Computed values

Calculations on a surface O atom (bonded to 2 Ga, and to Cl of the adsorbate; 0.3 Å below the adsorbate-free surface's top heavy atom) beside intact adsorbed Cl2 on clean surface of InGaZnO4 in the amorphous phase (adsorption density 0.86 nm⁻²) with r2SCAN+rVV10 (remark: one small patch, and a learned potential made the glass; partly dissociated, with a bond stretched by over 18%; at best metastable, as a reacted form is lower) yield a shortest bond length O-Ga of 1.93 Å, a longest bond length O-Ga of 1.95 Å and a bond length O-Cl (to the adsorbate) of 1.96 Å.